Computed values

crystal; symmetry; theory; remark; result
orthorhombic Ni3Cs2Se4; Ibam, No. 72; DFT-r2SCAN; -; "maximum local moment m_max 1.05 Bohr magnetons; saturation magnetization 0.00 T; E(lowest non-FM order) − E(FM) -69 meV per magnetic atom"
tetragonal NiHfCs2As2; P-4m2, No. 115; r²SCAN+rVV10; the magnetic order is undecided; "maximum local moment m_max 0.35 Bohr magnetons; saturation magnetization 0.02 T; magnitude of the spin polarization at the Fermi level 20 %; E(lowest non-FM order) − E(FM) -2.7 meV per magnetic atom"
cubic Cu6CaO8; Fm-3m, No. 225; DFT-r2SCAN; the magnetic order is undecided; "maximum local moment m_max 0.46 Bohr magnetons; saturation magnetization 0.12 T; magnitude of the spin polarization at the Fermi level 42 %; E(lowest non-FM order) − E(FM) -10 meV per magnetic atom"
Li12Mo5O20(AsO4); P1; DFT-r2SCAN; the magnetic order is undecided; "maximum local moment m_max 0.50 Bohr magnetons; saturation magnetization 0.02 T; E(lowest non-FM order) − E(FM) 0.0 meV per magnetic atom"
Zr16Co2As17; P-3m1; DFT-r2SCAN; the magnetic order is undecided; "maximum local moment m_max 0.74 Bohr magnetons; saturation magnetization 0.03 T; magnitude of the spin polarization at the Fermi level 2 %; E(lowest non-FM order) − E(FM) 0.0 meV per magnetic atom"
cubic V2AlO4; -; DFT-r2SCAN; -; "maximum local moment m_max 1.77 Bohr magnetons; saturation magnetization 0.00 T; magnitude of the spin polarization at the Fermi level 0.00 %; E(lowest non-FM order) − E(FM) -219 meV per magnetic atom"
orthorhombic Ta16CrAl7O48; Cmmm, No. 65; DFT-r2SCAN; -; "maximum local moment m_max 2.48 Bohr magnetons; saturation magnetization 0.08 T; E(lowest non-FM order) − E(FM) 4 meV per magnetic atom"
Rb7Ce4GdS12; P2/m; r²SCANh; the magnetic order is undecided; "maximum local moment m_max 7.00 Bohr magnetons; saturation magnetization 0.15 T; E(lowest non-FM order) − E(FM) 0.0 meV per magnetic atom"
trigonal Ir16ZnSr7O48; P31m, No. 157; DFT-r2SCAN; the magnetic order is undecided; "maximum local moment m_max 0.73 Bohr magnetons; saturation magnetization 0.02 T"
triclinic W6GdLa3O24; P1, No. 1; DFT-r2SCAN; the magnetic order is undecided; "maximum local moment m_max 6.86 Bohr magnetons; saturation magnetization 0.16 T; E(lowest non-FM order) − E(FM) 0.0 meV per magnetic atom"
triclinic Cs15KLi16Co7O32C; P1, No. 1; r²SCAN+U; -; "maximum local moment m_max 2.96 Bohr magnetons; saturation magnetization 0.05 T; E(lowest non-FM order) − E(FM) -5 meV per magnetic atom"
MnNi8Zn3N3; Pmmm; DFT-r2SCAN; the magnetic order is undecided; "maximum local moment m_max 2.94 Bohr magnetons; saturation magnetization 0.09 T; magnitude of the spin polarization at the Fermi level 1 %; E(lowest non-FM order) − E(FM) -15 meV per magnetic atom"